First-principles data

alpha-Mn₃O₄, u: 4.6, double counting: following, kelvin: 600 by PBEsol+DMFT at 600 K with U = 4.6 eV, paramagnetic -> charge gap of the paramagnetic DMFT solution 1.9 eV, largest screened local moment along one axis from paramagnetic DMFT 4.8 μ_B, largest DMFT instantaneous on-site magnetic moment (z component) 4.79 μ_B
Zr₆Fe₁₄Co₈Zn in Fm3̄m, No. 225, double counting: fixed, kelvin: 600 by PBEsol+DMFT at 600 K with a fixed double counting, paramagnetic -> charge gap of the paramagnetic DMFT solution 0.0 eV, ratio of the DMFT effective mass to the band mass 2.6, electronic specific heat coefficient γ per formula unit from dynamical mean-field theory 369.7 mJ/(mol K²), largest screened local moment along one axis from paramagnetic DMFT 1.5 μ_B, largest DMFT instantaneous on-site magnetic moment (z component) 2.24 μ_B
rutile CoO₂, double counting: following, kelvin: 600 by PBEsol+DMFT at 600 K, paramagnetic -> charge gap of the paramagnetic DMFT solution 0.0 eV, ratio of the DMFT effective mass to the band mass 2.0, electronic specific heat coefficient γ per formula unit from dynamical mean-field theory 18.0 mJ/(mol K²), largest screened local moment along one axis from paramagnetic DMFT 0.6 μ_B, largest DMFT instantaneous on-site magnetic moment (z component) 1.53 μ_B
CoSeS in P213, j: 0.44, double counting: fixed, kelvin: 600 by PBEsol+DMFT at 600 K with J = 0.44 eV and a fixed double counting, paramagnetic -> charge gap of the paramagnetic DMFT solution 0.0 eV, ratio of the DMFT effective mass to the band mass 1.9, electronic specific heat coefficient γ per formula unit from dynamical mean-field theory 14.4 mJ/(mol K²), largest screened local moment along one axis from paramagnetic DMFT 0.5 μ_B, largest DMFT instantaneous on-site magnetic moment (z component) 1.38 μ_B
2H-BaCoO3 in P63/mmc, double counting: fixed, kelvin: 600 by PBEsol+DMFT at 600 K with a fixed double counting, paramagnetic -> charge gap of the paramagnetic DMFT solution 0.0 eV, ratio of the DMFT effective mass to the band mass 2.4, electronic specific heat coefficient γ per formula unit from dynamical mean-field theory 46.0 mJ/(mol K²), largest screened local moment along one axis from paramagnetic DMFT 0.8 μ_B, largest DMFT instantaneous on-site magnetic moment (z component) 1.56 μ_B
Co₃CuN in Pm3̄m, No. 221 by PBEsol+DMFT at 600 K with a fixed double counting, paramagnetic -> charge gap of the paramagnetic DMFT solution 0.0 eV, ratio of the DMFT effective mass to the band mass 2.7, electronic specific heat coefficient γ per formula unit from dynamical mean-field theory 105.0 mJ/(mol K²), largest DMFT instantaneous on-site magnetic moment (z component) 1.60 μ_B, largest screened local moment along one axis from paramagnetic DMFT 0.8 μ_B
BaTcO3 in Pm-3m, double counting: following, kelvin: 600 by PBEsol+DMFT at 600 K with no U on the anions, paramagnetic -> charge gap of the paramagnetic DMFT solution 0.0 eV, ratio of the DMFT effective mass to the band mass 1.8, electronic specific heat coefficient γ per formula unit from dynamical mean-field theory 14.8 mJ/(mol K²), largest screened local moment along one axis from paramagnetic DMFT 0.9 μ_B, largest DMFT instantaneous on-site magnetic moment (z component) 1.85 μ_B
YMnI in P3̄m1, No. 164, u: 6.0, j: 0.82, double counting: following, kelvin: 600 by PBEsol+DMFT at 600 K with U = 6 eV and J = 0.82 eV, paramagnetic -> charge gap of the paramagnetic DMFT solution 0.0 eV, ratio of the DMFT effective mass to the band mass 2.8, electronic specific heat coefficient γ per formula unit from dynamical mean-field theory 7.8 mJ/(mol K²), largest screened local moment along one axis from paramagnetic DMFT 1.8 μ_B, largest DMFT instantaneous on-site magnetic moment (z component) 2.80 μ_B